Computed values

LDA run on HfZrAu8 (P4/m) (remark: doubtful: it includes the strain energy of another functional's geometry) finished: ΔH_f = -0.5 eV/atom
HSE run on ordered SrCaSi0.5Ge0.5O4 (C2) finished: ΔH_f = -2.9 eV/atom
MS-PBEl run on Cu2CdVS2Se2 (Fmm2) (remark: doubtful: it includes the strain energy of another functional's geometry) finished: ΔH_f = -0.4 eV/atom
OFR2 run on ordered Mg0.4Cd0.4Hg0.2Te (Imm2) (remark: doubtful: it includes the strain energy of another functional's geometry) finished: ΔH_f = -0.6 eV/atom
r²SCAN run on TaSiCSn (R3m) finished: ΔH_f = 0.7 eV/atom
MS2 run on AuAsS (Cm) (remark: doubtful: it includes the strain energy of another functional's geometry) finished: ΔH_f = 0.2 eV/atom
HSE run on intermetallic AgCuAl (P-3m1) finished: ΔH_f = -0.1 eV/atom
HSE run on Sn2Sb2Te3Se2 (Cm) finished: ΔH_f = -0.2 eV/atom
r²SCAN run on HfAuAl (P-62m) finished: ΔH_f = -0.6 eV/atom
rVV10 run on ordered In0.5Al0.25Ga0.25Se (I-42m) finished: ΔH_f = -0.6 eV/atom
LDA run on titanium nickel platinum germanide (Ti4Ni3PtGe4) (P-43m) (remark: doubtful: it includes the strain energy of another functional's geometry) finished: ΔH_f = -0.8 eV/atom
PBEsol+D3 run on Ba2La4SO7 (R3m) (remark: doubtful: it includes the strain energy of another functional's geometry) finished: ΔH_f = -3.1 eV/atom
HSE run on magnesium yttrium nitride (Mg2YN) (R-3m) finished: ΔH_f = -0.3 eV/atom
LDA run on ordered Mg0.25Hg0.125Zn0.625Se (P3m1) (remark: doubtful: it includes the strain energy of another functional's geometry) finished: ΔH_f = -0.7 eV/atom
r2SCAN+rVV10 run on intermetallic WCu2Ni (P4/mmm) finished: ΔH_f = 0.5 eV/atom
GGA-PBEsol run on intermetallic Ti5Fe (P4/mmm) finished: ΔH_f = -0.1 eV/atom
r²SCAN run on SrMn2H6 (P6/mmm) finished: ΔH_f = -0.3 eV/atom
r2SCAN+rVV10 run on PbGeTe3 (P-31m) finished: ΔH_f = -0.2 eV/atom
GGA-PBEsol run on strontium bismuth oxide (Sr2Bi2O7) (Imma) finished: ΔH_f = -1.8 eV/atom
LDA run on intermetallic Hf8Fe3Ni (P422) finished: ΔH_f = -0.3 eV/atom
r²SCAN run on y-yttrium disilicate finished: ΔH_f = -3.5 eV/atom
WC run on AgCNTe (Pnnm) (remark: doubtful: it includes the strain energy of another functional's geometry) finished: ΔH_f = 0.5 eV/atom
MS2 run on LaO2 (C2/m) (remark: doubtful: it includes the strain energy of another functional's geometry) finished: ΔH_f = -3.1 eV/atom
r2SCAN+SOC run on BAl4PSb4 (R3m) finished: ΔH_f = -0.1 eV/atom
PET-OMat-S (machine-learned potential) run on BaMnCoP2 (I-4m2) finished: ΔH_f = -0.9 eV/atom
r²SCAN run on Cd3Sn2SeTe4 (I4mm) finished: ΔH_f = -0.4 eV/atom
SG4 run on CuInGa4S8 (P-42m) finished: ΔH_f = -0.6 eV/atom
PET-OMat-S+D3(BJ) (machine-learned potential) run on ordered In1.5Ga0.5BAs3 (P3m1) finished: ΔH_f = 0.1 eV/atom
r²SCAN run on TiAg2In4 (P4/mmm) finished: ΔH_f = -0.1 eV/atom
r²SCAN run on Al4AuCu (I422) finished: ΔH_f = -0.2 eV/atom
LDA run on SrSiAs2 (I-42d) finished: ΔH_f = -0.6 eV/atom
MS-B86bl run on ordered MoS0.5Se0.5Te (Pm) (remark: doubtful: it includes the strain energy of another functional's geometry) finished: ΔH_f = -0.4 eV/atom